First-principles data

crystal	symmetry	case	functional	surface energy per unit area [J m⁻²]
Ta2CN	P-6m2	(11-20) surface, 7.4 Å film	GGA-PBEsol	3.1